When the point defect V_S^0 (next to 4 Pb and 2 Sn) in lead tin sulfide (Pb3SnS4) in P-1 (32-site supercell) is calculated with TPSSh, the calculated largest spacing between adjacent energy levels near the Fermi level is 0.571 eV and the calculated energy separation between the highest filled and lowest empty states is 0.571 eV. When the AlInPSb(11-20) surface in P3m1 (10.6-Å-thick slab) is calculated with DFT-PBEsol, the surface energy per unit area is 0.42 J/m^2. We ran DFT-PBEsol on the point defect Ge_C (next to 6 Hf) in hafnium niobium tungsten carbide (Hf2Nb2WC5) in R3m (1-in-20 replacement) and found that its D(E) averaged from about 0.4 eV below to about 0.4 eV above E_F is 0.293 states/eV per atom. When yttrium aluminum telluride (Y6AlTe2) in P-62m is calculated with DFT-HSE06 (remark: doubtful: it includes the strain energy of another functional's geometry), the E_f is -0.81 eV atom⁻¹.